Simulation summary

Calculations on Pb4As2S6ICl [Pmn2_1, orthorhombic] with r²SCAN+rVV10 yield a volume of 26 Å³/atom.

Calculations on Cr3Rh3S8 (chromium rhodium sulfide) [P-1, triclinic] with r²SCAN yield a volume of 16 Å³/atom.